The band of the Si-O stretch of OH bonded to Si (mixed with the bend of OH bonded to Si; motion of the slab's own bonds; 5 modes per cell) at the reacting site before the step Zn-O-H* + HfCl4 → Zn-O-HfCl3* + HCl (earlier: ZnMe2 binds at O-H and loses Me as CH4, then H2O replaces the grafted group's Me with OH, releasing CH4) on hydroxylated (101) face of α-cristobalite SiO<sub>2</sub> with 4.9 OH nm⁻² present as single silanols (1.6 nm² cell) was studied in PBEsol (remark: not checked against measurements; rough, from few k-points), where its infrared intensity (per cell, summed over both in-plane directions) equals 610 km/mol.